Calculations on IrCo₃Ti₂ [R3̄m, rhombohedral] (applied [112̄0]–[0001] shear of +3.38%) with r²SCAN yield a density of states within about 0.2 eV of the Fermi level of 1.330 states/eV per atom, an energy relative to the unstrained cell of 5.340 meV/atom and a shear stress of 3.916 GPa. With WC, we obtain for B1 CrC (-1% isotropic strain within the (001) plane) a density of states within about 0.2 eV of the Fermi level of 1.066 states/eV per atom and a mean Fermi velocity of 2.895 10⁵ m/s. With r²SCAN, we obtain for Al₃Ni₂Ir₃Ti₂ [P4mm, tetragonal] a density of states within about 0.2 eV of the Fermi level of 0.630 states/eV per atom. Calculations on CuGe₄Se₃Te₂ [I4mm, tetragonal] (under 2 GPa pressure) with optB88-vdW yield a density of states within about 0.2 eV of the Fermi level of 0.461 states/eV per atom.